Computed values

r2SCAN-D4/SMD//B3LYP-D4 predicts that the aqueous cleavage of the Si-N bond of Si(NH2)F2-N(SiH3)2 (a cluster model of silicon nitride) by HF2⁻ with NH4⁺ (3 further explicit waters, etchant at 1 mol/L, its parts already together, associative path) (remark: this method missed its lab check; in ωB97M-V/SMD it lies below a neighboring minimum, so is no barrier from that side) has a Gibbs energy of the first transition state relative to the separated reactants (Si-F forms and H transfer, 25 °C) of 28.0 kJ/mol and a Gibbs energy of the fourth transition state relative to the separated reactants (H transfer, 25 °C) of -61.2 kJ/mol.

ωB97M-V/SMD//B3LYP-D4 gives hydrolysis of the Si–N bond in the silicon nitride cluster model SiF3-NHSi(NH2)3 by water in aqueous solution (extra explicit H2O: 3, medium: pure water, mechanism: associative) (remark: this method missed its lab check; the vibrations don't confirm a saddle) a Gibbs energy of the first transition state relative to the separated reactants (Si-O forms, 25 °C) of 23.7 kJ/mol.

LC-ωPBE-D3(BJ)/SMD//B3LYP-D4 gives the aqueous oxidation of the Si-Si bond of SiHF2-SiH3 (a cluster model of silicon) by H2O2 with F⁻ (3 further explicit waters, etchant at 1 mol/L, its parts already together, multistep oxidation) (remark: this method missed its lab check; no saddle was found, so a constrained structure stands in for it) a Gibbs energy of the first transition state relative to the separated reactants (Si-O forms, 25 °C) of 16.9 kJ/mol.

LC-ωPBE-D3(BJ)/SMD//B3LYP-D4 predicts that Si–C bond cleavage in the SiC or SiCO cluster model SiF3-C(SiH3)3 by HF2⁻ in aqueous solution (1 M etchant, 3 more waters treated explicitly, associative channel) (remark: this method missed its lab check; no saddle was found, so a constrained structure stands in for it) has a Gibbs energy of the first transition state relative to the separated reactants (Si-F forms, 25 °C) of 41.3 kJ/mol and a Gibbs energy of the third transition state relative to the separated reactants (Si-C breaks, 25 °C) of 100.8 kJ/mol.

LC-ωPBE-D3(BJ)/SMD//B3LYP-D4 predicts that the aqueous oxidation of the Si-H bond of Si(OSiH3)2(SiH3)-H (a cluster model of silicon's native oxide) by H2O2 with HF (3 further explicit waters, etchant at 1 mol/L, its parts already together, multistep oxidation) (remark: this method missed its lab check; in ωB97M-V/SMD it lies below a neighboring minimum, so is no barrier from that side) has a Gibbs energy of the first transition state relative to the separated reactants (Si-O forms and H transfer, 25 °C) of 62.5 kJ/mol.

LC-ωPBE-D3(BJ)/SMD//B3LYP-D4 gives Si–N bond cleavage in water of the SiRN model cluster Si(SiH3)2(NH2)–NHSiH3 by HF2⁻ (1 M etchant, 3 more waters treated explicitly, associative channel) (remark: this method missed its lab check; in ωB97M-V/SMD it lies below a neighboring minimum, so is no barrier from that side) a Gibbs energy of the first transition state relative to the separated reactants (Si-F forms, 25 °C) of 32.2 kJ/mol and a Gibbs energy of the third transition state relative to the separated reactants (H transfer, 25 °C) of 16.6 kJ/mol.

ωB97M-V/C-PCM//B3LYP-D4 predicts that aqueous Ge-O scission with HF2⁻ as the etching species (Ge(OH)-OGeOH cluster for GeO) (1 M etchant, 3 more waters treated explicitly, associative channel) (remark: this method missed its lab check; no saddle was found, so a constrained structure stands in for it; in ωB97M-V/SMD it lies below a neighboring minimum, so is no barrier from that side) has a Gibbs energy of the first transition state relative to the separated reactants (Ge-F forms and H transfer, 25 °C) of 25.1 kJ/mol.

LC-ωPBE-D3(BJ)/SMD//B3LYP-D4 predicts that the aqueous cleavage of the Si-Si bond of SiF3-SiH3 (a cluster model of silicon) by F⁻ with NH4⁺ (3 further explicit waters, etchant at 1 mol/L, its parts already together, associative path) (remark: this method missed its lab check; no saddle was found, so a constrained structure stands in for it) has a Gibbs energy of the first transition state relative to the separated reactants (Si-F forms, 25 °C) of 30.5 kJ/mol.

ωB97M-V/SMD//B3LYP-D4 predicts that F⁻-induced Ge–N scission under aqueous conditions in the GeF3-NHGe(OH)3 cluster model of an oxidized germanium nitride surface (1 M etchant, 3 more waters treated explicitly, associative channel) (remark: this method missed its lab check) has a Gibbs energy of the first transition state relative to the separated reactants (Ge-F forms, 25 °C) of 18.1 kJ/mol, a Gibbs energy of the first intermediate relative to the separated reactants (adduct, 25 °C) of -51.4 kJ/mol, a Gibbs energy of the second transition state relative to the separated reactants (Ge-O forms, 25 °C) of -37.5 kJ/mol, a Gibbs energy of the second intermediate relative to the separated reactants (adduct, 25 °C) of -49.2 kJ/mol, a Gibbs energy of the third transition state relative to the separated reactants (3 H transfers, 25 °C) of -25.3 kJ/mol and a Gibbs energy of the third intermediate relative to the separated reactants (adduct, 25 °C) of -97.1 kJ/mol.

ωB97M-V/SMD//B3LYP-D4 predicts that aqueous etching of the Ge-Ge bond of a corner Ge(OH)-Ge on a ten-atom germanium cage capped with H (a cluster model of a (111) germanium face) by OH⁻ (reactants plus 3 explicit H2O, etchant conc. 1 M, direct non-adduct route) (remark: this method missed its lab check; the vibrations don't confirm a saddle) has a Gibbs energy of the first transition state relative to the separated reactants (Ge-O forms and Ge-Ge breaks, 25 °C) of 63.2 kJ/mol.

ωB97M-V/SMD//B3LYP-D4 gives the acid attack by aqueous H3O⁺ on SiH3-OH that hydrolyzes its Si-O bond (1 M etchant, 3 more waters treated explicitly, associative channel) (remark: this method missed its lab check; in ωB97M-V/SMD it lies below a neighboring minimum, so is no barrier from that side; probably too high, as the hydronium must stay beside the bond) a Gibbs energy of the first transition state relative to the separated reactants (Si-O forms and H transfer, 25 °C) of 38.6 kJ/mol and a Gibbs energy of the second transition state relative to the separated reactants (Si-O breaks and H transfer, 25 °C) of 44.8 kJ/mol.

DLPNO-CCSD(T)/CBS//B3LYP-D4 plus ωB97M-V/SMD solvation gives F⁻-induced Si–O bond scission in the SiO2 model cluster SiF3-OSiH3 in water (1 M etchant, 4 more waters treated explicitly, associative channel) (remark: this method missed its lab check; no saddle was found, so a constrained structure stands in for it) a Gibbs energy of the first transition state relative to the separated reactants (Si-F forms, 25 °C) of 27.8 kJ/mol.

r2SCAN-D4/SMD//B3LYP-D4 gives the reaction in which H2O2 in water oxidizes the silicon–germanium bond of the SiGe model cluster Si(OH)3-Ge(SiH3)3 (3 extra explicit H2O, [etchant] = 1 M, multistep oxidation pathway) (remark: this method missed its lab check; in ωB97M-V/SMD it lies below a neighboring minimum, so is no barrier from that side) a Gibbs energy of the first transition state relative to the separated reactants (Si-O forms and H transfer, 25 °C) of 53.7 kJ/mol.

LC-ωPBE-D3(BJ)/SMD//B3LYP-D4 predicts that neutral aqueous hydrolysis of Ge(OH)3–OGe(OH)3 (a cluster mimicking GeO2) at the Ge–O bond (extra explicit H2O: 4, medium: pure water, mechanism: associative) (remark: this method missed its lab check; in ωB97M-V/SMD it lies below a neighboring minimum, so is no barrier from that side) has a Gibbs energy of the first transition state relative to the separated reactants (Ge-O forms, 25 °C) of 27.2 kJ/mol, a Gibbs energy of the second transition state relative to the separated reactants (H transfer, 25 °C) of 43.4 kJ/mol, a Gibbs energy of the third transition state relative to the separated reactants (H transfer, 25 °C) of 43.8 kJ/mol and a Gibbs energy of the fourth transition state relative to the separated reactants (Ge-O breaks, 25 °C) of 32.5 kJ/mol.

ωB97M-V/SMD//B3LYP-D4 gives H2O2-induced Si–C bond oxidation in aqueous medium for a cluster mimicking low-k SiOC:H (Si(OSiH3)(OH)2-CH3) (3 extra explicit H2O, [etchant] = 1 M, multistep oxidation pathway) (remark: this method missed its lab check; in ωB97M-V/SMD it lies below a neighboring minimum, so is no barrier from that side) a Gibbs energy of the first transition state relative to the separated reactants (Si-O forms and 2 H transfers, 25 °C) of 97.2 kJ/mol.

ωB97M-V/C-PCM//B3LYP-D4 predicts that the Ge-Ge bond-breaking attack of HF2⁻(aq) on the Ge(OH)F2-GeH3 cluster model of germanium (1 M etchant, 3 more waters treated explicitly, associative channel) (remark: this method missed its lab check; no saddle was found, so a constrained structure stands in for it) has a Gibbs energy of the first transition state relative to the separated reactants (Ge-F forms, 25 °C) of 22.7 kJ/mol.

r2SCAN-D4/SMD//B3LYP-D4 gives the aqueous cleavage of the Ge-Ge bond of Ge(GeH3)2(OH)-GeH3 (a cluster model of germanium) by HF with H3O⁺ (3 further explicit waters, etchant at 1 mol/L, its parts already together, associative path) (remark: this method missed its lab check; a structure keeps a stray imaginary mode) a Gibbs energy of the first transition state relative to the separated reactants (Ge-F forms and H transfer, 25 °C) of 23.2 kJ/mol.

r2SCAN-D4/SMD//B3LYP-D4 predicts that the aqueous cleavage of the Si-N bond of Si(SiH3)(NH2)2-NHSiH3 (a cluster model of silicon-rich nitride) by HF with H3O⁺ (microsolvated by 3 additional H2O, c(preassociated etchant) = 1 mol/L, associative path) (remark: this method missed its lab check) has a Gibbs energy of the first transition state relative to the separated reactants (Si-O forms, 25 °C) of -13.0 kJ/mol, a Gibbs energy of the first intermediate relative to the separated reactants (adduct, 25 °C) of -40.0 kJ/mol and a Gibbs energy of the third transition state relative to the separated reactants (Si-F forms and 2 H transfers, 25 °C) of -45.2 kJ/mol.

ωB97M-V/C-PCM//B3LYP-D4 predicts that the aqueous oxidation of the Ge-Si bond of GeH2(OH)-SiH3 (a cluster model of SiGe) by H2SO5 (3 further explicit waters, etchant at 1 mol/L, its parts already together, multistep oxidation) (remark: this method missed its lab check; in ωB97M-V/SMD it lies below a neighboring minimum, so is no barrier from that side) has a Gibbs energy of the first transition state relative to the separated reactants (Si-O forms and 2 H transfers, 25 °C) of 68.8 kJ/mol.

PBE0-D3(BJ)/SMD//B3LYP-D4 gives F⁻-induced Si–Sn bond scission in the SiGeSn model cluster SiH2(OH)-SnH3 in water (1 M etchant, 3 more waters treated explicitly, associative channel) (remark: this method missed its lab check; no saddle was found, so a constrained structure stands in for it) a Gibbs energy of the first transition state relative to the separated reactants (Si-F forms, 25 °C) of 40.1 kJ/mol.